1. monoclinic PaSbO4 (space group No. 15): r²SCAN ΔH_f -2.80 eV atom⁻¹